DFT results

r²SCAN+rVV10 with HSE06 band edges predicts that a vertical MoTeSe/HfSSe heterostructure of monolayers (remark: this method failed a lab check: barrier for holes) has a valence band offset E_v(HfSSe) − E_v(MoTeSe) of -0.405 eV.

r²SCAN+rVV10 with HSE06 band edges predicts that a vertical MoSi2N4/PtSe2 heterostructure of monolayers (remark: this method failed a lab check: barrier for holes) has a valence band offset E_v(PtSe2) − E_v(MoSi2N4) of 0.152 eV.

r²SCAN+rVV10 with HSE06 band edges predicts that a vertical HfS2/MoSSe heterostructure of monolayers (remark: this method failed a lab check: barrier for holes) has a valence band offset E_v(MoSSe) − E_v(HfS2) of 1.26 eV.

r²SCAN+rVV10 with HSE06 band edges gives a vertical GaSe/WSSe heterostructure of monolayers (remark: this method failed a lab check: barrier for holes) a valence band offset E_v(WSSe) − E_v(GaSe) of 1.11 eV.

r²SCAN+rVV10 with HSE06 band edges gives a vertical WSTe/GaS heterostructure of monolayers (remark: this method failed a lab check: barrier for holes) a valence band offset E_v(GaS) − E_v(WSTe) of -2.20 eV.

r²SCAN+rVV10 with HSE06 band edges gives a vertical ZrSSe/WS2 heterostructure of monolayers (remark: this method failed a lab check: barrier for holes) a valence band offset E_v(WS2) − E_v(ZrSSe) of 0.442 eV.

r²SCAN+rVV10 with HSE06 band edges gives ZrS3 on Cu2WS4 (remark: this method failed a lab check: barrier for holes) a valence band offset E_v(Cu2WS4) − E_v(ZrS3) of 0.272 eV.

r²SCAN+rVV10 with HSE06 band edges gives a vertical PtSTe/MoSSe heterostructure of monolayers (remark: this method failed a lab check: barrier for holes) a valence band offset E_v(MoSSe) − E_v(PtSTe) of -0.577 eV.